Simulation summary

r2SCAN on HSE06 geometries predicts that the Ca_Al–O_N pair in AlN (charge +1, spin 1/2, about C1 symmetry, nucleus: N with 3 Al at 1.90 to 1.94 Å and 1 Ca at 2.22 Å, with the most spin) (remark: in a test radical the isotropic part was over 25% off the all-electron value) has an isotropic ¹⁴N hfcc of 42.4 MHz and a nitrogen-14 anisotropic hyperfine parameter (A∥ − a)/2 of 33.6 MHz.